Computed values

Cu2FeIrO4 (P-3m1, No. 164) was studied in r²SCAN+U, where its largest spin moment within a sphere equals 4.00 μB.